Computed values

Task: estimate the DFT-PBEsol result for a two-dimensional structure of SnPtS₄.
Answer: unit-cell edge length a 3.592 Å, b 6.206 Å, mean NN distance 2.411 Å and thickness between the outermost atoms 2.797 Å

Q: What does PBE+D3(BJ) give for trigonal PtSSe in P3m1 (-1% strain applied along the [11̄00] axis)?
A: The unit-cell edge length a is 3.651 Å, the unit-cell parameter c is 18.96 Å, the D_calc is 9.228 g cm⁻³, the mean NN distance is 2.448 Å, the minimum distance from S to its nearest neighbors is 2.409 Å and the longest S–neighbour distance in the first coordination sphere is 2.428 Å.

Q: What does DFT-PBEsol give for rhombohedral Rh₅PtB₆ in R32 (biaxially strained by -1% in the (0001) plane)?
A: The unit-cell edge length a is 5.867 Å, the unit-cell parameter c is 12.15 Å, the D_calc is 10.65 g cm⁻³, the mean NN distance is 2.092 Å, the minimum distance from Rh to its nearest neighbors is 2.172 Å and the longest Rh–neighbour distance in the first coordination sphere is 2.207 Å.

Q: What does DFT-PBEsol give for trigonal TiV₂MoN₄ in P3m1 (P3m1-ordered, unlike-pair fraction 9%)?
A: The unit-cell edge length a is 2.784 Å, the unit-cell parameter c is 10.75 Å, the D_calc is 6.941 g cm⁻³ and the mean NN distance is 2.083 Å.

Task: estimate the DFT-PBE result for Mg2Zn2SeTe3 in Pmm2.
Answer: unit-cell edge length a 4.385 Å, b 8.824 Å, unit-cell parameter c 6.241 Å, D_calc 4.408 g cm⁻³, mean NN distance 2.631 Å and minimum distance from Se to its nearest neighbors 2.576 Å

Task: estimate the DFT (LDA) result for tetragonal MnFe₂Ni₃ in P4/mmm (biaxially strained by +0.8% in the (001) plane).
Answer: unit-cell edge length a 2.411 Å, unit-cell parameter c 10.57 Å, D_calc 9.259 g cm⁻³, mean NN distance 2.411 Å, minimum distance from Fe to its nearest neighbors 2.411 Å and longest Fe–neighbour distance in the first coordination sphere 2.471 Å

Q: What does DFT-PBEsol give for 4H-SiC in P63mc?
A: The unit-cell edge length a is 3.078 Å, the unit-cell parameter c is 10.08 Å, the D_calc is 3.221 g cm⁻³, the mean NN distance is 1.885 Å, the minimum distance from C to its nearest neighbors is 1.883 Å and the longest C–neighbour distance in the first coordination sphere is 1.895 Å.
As measured, SiC (P63mc) has a = 3.08 Å (4H, may contain about 1 at% Al, X-ray diffraction) and a density of 3.21 g/cm³ (4H).

Q: What does DFT-PBE give for Ba3ZrTi2O9 in Amm2 (+3% biaxial strain in the (100) plane)?
A: The unit-cell edge length a is 11.88 Å, the b is 6.085 Å, the unit-cell parameter c is 6.140 Å, the D_calc is 5.559 g cm⁻³, the mean NN distance is 2.105 Å and the minimum distance from Ba to its nearest neighbors is 2.770 Å.